| compound | symmetry | functional | P K-edge XANES first-peak cross section (full core hole) [Mb] | position of the first P K-edge XANES peak (full core hole) [eV] | energy of the first inflection in the phosphorus K-edge XANES in the full core-hole (FCH) approximation [eV] | energy of the strongest P K-edge peak (full core hole) [eV] |
|---|---|---|---|---|---|---|
| MnCr(PO4)2 | P2_1/m, monoclinic | r²SCAN, with a whole hole | 0.751 | 2152.52 | 2151.6 | 2152.5 |
| Zn9Mn3(PO4)8 | P-1, triclinic | r²SCAN, with a whole hole | 0.655 | 2152.47 | 2151.2 | 2152.5 |